[GGA-PBEsol] triclinic Ge₂SiCAs₄O₂ (No. 1), 2 + 2 superlattice: mean nearest-neighbour distance of C = 1.352 Å